| formula | space group | theory | remark | direct absorption onset at α = 1 μm⁻¹ [eV] | calculated E_onset − E_g [eV] | direct absorption onset at α = 10 μm⁻¹ [eV] | coefficient of direct absorption for 589 nm light [per μm] | ideal solar cell efficiency for a 0.5 μm thick absorber with direct absorption only [%] |
|---|---|---|---|---|---|---|---|---|
| RbInSiO4 | P31c | r2SCAN shifted to the HSE06 gap | - | 5.53 | 0.87 | 5.85 | 0.00 | 0.0 |
| PmNdK2S4 | P2/m, No. 10 | r2SCAN+rVV10 shifted to the HSE06 gap | 4f levels left out | 3.60 | 0.48 | 3.71 | 0.00 | 0.8 |
| C16H13FO3S | P-1, No. 2 | r2SCAN+rVV10 shifted to the HSE06 gap | - | 4.31 | 0.05 | 4.43 | 0.00 | 0.0 |
| C4H10Al3FNO13P3 | P-1, No. 2 | r2SCAN+rVV10 shifted to the HSE06 gap | - | 7.37 | 0.60 | 9.36 | 0.00 | 0.0 |
| ilmenite-type zinc metatitanate | R-3, No. 148 | r2SCAN shifted to the HSE06 gap | - | 4.88 | 0.11 | 5.08 | 0.00 | 0.0 |
| lead pyroarsenate (Pb2As2O7) | C2/m, No. 12 | r2SCAN shifted to the HSE06 gap | - | 4.07 | 0.48 | 4.40 | 0.00 | 0.0 |
| MgAl(HPO4)(PO4)·2H2O | P21, No. 4 | r2SCAN shifted to the HSE06 gap | - | 7.92 | 0.73 | 9.26 | 0.00 | 0.0 |
| C18H17ClFNOS | P21 | r2SCAN+rVV10 shifted to the HSE06 gap | - | 3.90 | 0.03 | 4.03 | 0.00 | 0.1 |
| KH3F4 | R-3c | r2SCAN shifted to the HSE06 gap | - | 10.07 | 0.08 | 10.72 | 0.00 | 0.0 |
| ZnNiPt2O6 | Cmmm | r2SCAN+U shifted to the HSE06 gap | - | 3.04 | 0.49 | 3.29 | 0.00 | 4.3 |
| perovskite sodium manganese trifluoride | - | r2SCAN+U shifted to the HSE06 gap | - | 5.91 | 0.91 | 6.92 | 0.00 | 0.0 |
| CuRb3S2 | R-3c, No. 167 | r2SCAN+rVV10 shifted to the HSE06 gap | - | 3.90 | 0.78 | 4.31 | 0.00 | 0.5 |
| ThNa2Cs2Se4 | C2/m, No. 12 | r2SCAN+rVV10 shifted to the HSE06 gap | - | 3.24 | 0.34 | 3.79 | 0.00 | 2.9 |
| C7H24NNaO5S2 | P-1, No. 2 | r2SCAN+rVV10 shifted to the HSE06 gap | - | 4.13 | 0.32 | 4.63 | 0.00 | 0.0 |
| NaPdIO6 | P312 | r2SCAN shifted to the HSE06 gap | - | 3.49 | 0.15 | 3.64 | 0.00 | 1.3 |
| Mo2Cs3O7Br | P63/mmc, No. 194 | r2SCAN shifted to the HSE06 gap | - | 4.26 | 0.08 | 5.44 | 0.00 | 0.0 |
| TiTl2Ge3O9 | P63/m, No. 176 | r2SCAN shifted to the HSE06 gap | - | 4.18 | 0.17 | 4.56 | 0.00 | 0.0 |
| C26H36Cd2N2S6 | P-1 | r2SCAN+rVV10 shifted to the HSE06 gap | - | 3.58 | 0.01 | 4.01 | 0.00 | 0.9 |
| Na3LiPu2O6 | C2/m | r2SCAN shifted to the HSE06 gap | - | 2.98 | 0.03 | 3.09 | 0.00 | 4.7 |
| Nb2Ba5O10 | Cmc21, No. 36 | r2SCAN shifted to the HSE06 gap | - | 4.35 | 0.18 | 5.21 | 0.00 | 0.0 |
| C4O2SCl4 | C2/c | r2SCAN+rVV10 shifted to the HSE06 gap | - | 3.11 | 0.07 | 3.31 | 0.00 | 3.1 |
| CdLiPO4 | Pna21, No. 33 | r2SCAN shifted to the HSE06 gap | - | 6.20 | 0.97 | 6.99 | 0.00 | 0.0 |
| Sr2Si5N8 | Pmn21, No. 31 | r2SCAN shifted to the HSE06 gap | - | 4.71 | 0.25 | 5.23 | 0.00 | 0.0 |
| RbSbO2 | C2/c, No. 15 | r2SCAN shifted to the HSE06 gap | - | 3.46 | 0.25 | 4.53 | 0.00 | 1.5 |